| crystal | space group | functional | result |
|---|---|---|---|
| TlNa3Cs2O4 | P2_1/c, #14 | r2SCAN shifted to the HSE06 gap | RI (long-wavelength limit) 1.87; electronic dielectric constant 3.48; n at 589 nm 1.95; long-wavelength birefringence 0.029; optical birefringence at 589 nm 0.032; Abbe number 11 |
| V4MgO10 | Pm, #6 | r2SCAN+U | K/G 1.94; vl 6.40 km s⁻¹; S-wave velocity VS 3.54 km s⁻¹; mean acoustic wave velocity 3.94 km s⁻¹; ΘD 516 K; minimum lattice thermal conductivity 1.4 W m⁻¹ K⁻¹ |